Calculated properties

Compound  System  Functional  Remark  Result
AlMe2Cl adsorbed on Si0.5Ge0.5(100), with OH on each dimer's Si and H on its Ge, on alternate sides of the row  adsorbed as the whole molecule, 0.82 per square nanometre  ωB97M-V//r²SCAN+rVV10  not checked against measurements; one random arrangement of the alloy; counts from the monomer, though the vapour can be largely dimers  binding energy to the surface (negative if bound) -1.64 eV
bare W(110)  reaction [C2H3O2]* + Mo(CO)6 → [C2H3O2]Mo(CO)5* + CO at a full inhibitor layer of acetic acid (bound by AcOH → C2H3O2* + ½ H2; 7.4 per nm²), 1.48 nm² cell  r²SCAN+rVV10  -  Bader charge on the reacting O atom in the transition state -1.26 e; Bader charge on the reacting Mo atom in the transition state 1.43 e; Bader charge on the reacting C atom in the transition state 1.14 e